r2SCAN meta-GGA predicts that tetragonal BeSe (beryllium selenide) (#136) ([001] axis strained uniaxially by +2%) has an E$_{strain}$ of 2.978 meV/atom and a σ (uniaxial, tension positive) of 2.643 GPa. MACE-MPA-0+D3(BJ) (machine-learned potential) predicts that cinnabar-type HgSe (P3221) (+1.5% biaxial strain in the (11-20) plane) has an E$_{strain}$ of 2.184 meV/atom and an average in-plane normal stress (+ tensile, − compressive) of 0.867 GPa.